Computed values

1. W(110) (clean surface), (cyclopentadienyl)tris(dimethylamido)hafnium adsorbed on a full inhibitor layer of trimethoxy(phenyl)silane (bound by SiPh(OMe)3 → SiC9H13O3* + ½ H2; 1.3 per nm²), surface cell area 1.48 nm²: r2SCAN+rVV10 shortest distance from the molecule's H to the surface's W 3.01 Å, precursor Hf height above the top non-hydrogen atom of the undisturbed layer 0.7 Å, net Bader charge of the adsorbed molecule -0.02 e
2. bare WC(0001), ending in W, bis(ethylcyclopentadienyl)ruthenium adsorbed on a full inhibitor layer of aniline (bound by aniline → C6H6N* + ½ H2; 3.4 per nm²), less one molecule per cell,, surface cell area 0.88 nm²: r2SCAN+rVV10 (remark: crowded by its periodic images) shortest distance from the molecule's H to the surface's W 2.83 Å, precursor Ru height above the top non-hydrogen atom of the undisturbed layer 1.8 Å, net Bader charge of the adsorbed molecule -0.05 e